Computed values

We ran r2SCAN+rVV10 on Mo$_3$Te$_2$Se$_2$S$_2$ (space group P3m1) (remark: has imaginary modes) and found that its largest imaginary phonon frequency is -9 cm^-1.

We ran r2SCAN+rVV10 on monoclinic Sn₄TeSeS₂ (space group P2/m) (remark: has imaginary modes) and found that its largest imaginary phonon frequency is -80 cm^-1.

When BaInIrO$_6$ (space group P312) is calculated with r2SCAN (remark: has imaginary modes), the largest imaginary phonon frequency is -110 cm^-1.

When YFe(AsO$_4$)$_2$ (space group I$\bar{4}$m2) is calculated with r2SCAN+U (remark: has imaginary modes), the largest imaginary phonon frequency is -17 cm^-1, the max. phonon frequency is 968 cm^-1 and the highest zone-centre LO frequency is 959 cm^-1.

When Ca$_3$Hf$_3$MoN$_8$ (space group R$\bar{3}$m) is calculated with r2SCAN (remark: has imaginary modes), the largest imaginary phonon frequency is -216 cm^-1 and the max. phonon frequency is 669 cm^-1.

When MgGeF$_6$ (magnesium hexafluorogermanate) (space group Fm$\bar{3}$m) is calculated with r2SCAN (remark: has imaginary modes), the largest imaginary phonon frequency is -60 cm^-1, the max. phonon frequency is 729 cm^-1 and the highest zone-centre LO frequency is 729 cm^-1.

When Ca$_2$NbMoO$_6$ (space group C2/m) is calculated with r2SCAN+U (remark: has imaginary modes), the largest imaginary phonon frequency is -121 cm^-1 and the max. phonon frequency is 804 cm^-1.

When KNbF$_6$ (potassium hexafluoroniobate) (space group P4$_2$/mcm) is calculated with r2SCAN (remark: has imaginary modes), the largest imaginary phonon frequency is -26 cm^-1, the max. phonon frequency is 697 cm^-1 and the highest zone-centre LO frequency is 697 cm^-1.